Simulation summary

r2SCAN+rVV10 gives the (111) face of VMnP in P4/nmm, #129 a surface energy of 1.92 J/m². r2SCAN meta-GGA gives the (111) face of tin ditelluride (SnTe2) in Pa-3, #205 a surface energy of 0.13 J/m². r2SCAN meta-GGA gives the (103) surface of ZrWMo in Imma a surface energy of 2.93 J/m². r2SCAN meta-GGA predicts that the (10-10) face of KBa6TaSi6F42 in R-3, #148 has a surface energy of 0.30 J/m². r2SCAN+rVV10 gives the (001) face of Zr2N2Te in I4/mmm, #139 a surface energy of 0.78 J/m². r2SCAN meta-GGA predicts that the (10-11) face of Hf10Ga7 in P-31m, #162 has a surface energy of 1.72 J/m². r2SCAN meta-GGA gives the (021) surface of Sc2W5B7 in Cmcm a surface energy of 3.19 J/m². r2SCAN meta-GGA gives the (21-30) face of Re3Pt4 in P6_3/m, #176 a surface energy of 2.40 J/m². r2SCAN meta-GGA predicts that the (310) face of spinel Y2CdS4 has a surface energy of 0.74 J/m². r2SCAN meta-GGA predicts that the (210) surface of ZnGeN2 in P-4m2 has a surface energy of 2.10 J/m². r2SCAN+rVV10 predicts that the (10-1) face of HgScInSnS6 in P2/c, #13 has a surface energy of 0.46 J/m². r2SCAN meta-GGA gives the (10-1) face of ordered NiGe0.125Si0.875 in P-1, #2 (spin polarisation off) a surface energy of 1.84 J/m². r2SCAN+rVV10 gives the (100) face of Hg10TiGe4Te20 in I-4, #82 a surface energy of 0.40 J/m². r2SCAN meta-GGA predicts that the (201) face of Cd2TiGeO6 in P2_1/c, #14 has a surface energy of 0.96 J/m². r2SCAN+rVV10 gives the (12-32) face of thallium arsenic selenide (Tl3AsSe3) in R3m, #160 a surface energy of 0.34 J/m². r2SCAN+rVV10 predicts that the (01-15) face of Ca2Cd2As2Se in R-3m, #166 has a surface energy of 0.59 J/m². r2SCAN+rVV10 gives the (100) face of MgSnSb2 in I-42d, #122 a surface energy of 0.61 J/m². r2SCAN meta-GGA predicts that the (011) face of Hf6N in Pmma, #51 has a surface energy of 2.21 J/m². r2SCAN+U gives the (010) surface of Cu2V2O7 in P-1 a surface energy of 0.56 J/m². r2SCAN meta-GGA gives the (101) face of ε1-copper germanide in Pmmn, #59 a surface energy of 1.11 J/m². r2SCAN meta-GGA predicts that the (001) face of Y2Cu8InSn in P-4m2, #115 has a surface energy of 1.30 J/m². r2SCAN meta-GGA gives the (10-4) face of GdGa18B5N24 in P1, #1 a surface energy of 1.60 J/m². r2SCAN meta-GGA predicts that the (110) face of SrCa2O3 in I4/mmm, #139 has a surface energy of 0.64 J/m². r2SCAN+rVV10 gives the (10-10) surface of LaOs2B2 in P6222 a surface energy of 2.01 J/m². r2SCAN meta-GGA predicts that the (221) surface of Sc3WRu4 in P4/mmm has a surface energy of 2.57 J/m². r2SCAN meta-GGA predicts that the (11-20) face of NaY2Al7C7 in R3m, #160 has a surface energy of 2.00 J/m². r2SCAN meta-GGA gives the (10-3) face of Ba2Cd3O5 in C2/m, #12 a surface energy of 0.73 J/m². r2SCAN meta-GGA gives the (10-10) surface of CaGe4O9 in P321 (remark: perhaps lowered by a distortion) a surface energy of 1.00 J/m². r2SCAN+rVV10 gives the (411) face of Nb3S4 in Pnnm, #58 a surface energy of 1.50 J/m². r2SCAN meta-GGA gives the (100) surface of Li2SrBr4 in P4122 a surface energy of 0.20 J/m². DFT (PBEsol) predicts that the (010) face of Ca4ScGaAl2O10 in P2_1/c, #14 has a surface energy of 1.31 J/m². r2SCAN meta-GGA gives the (001) surface of Ta2NbW6Os in P4/mmm a surface energy of 3.19 J/m².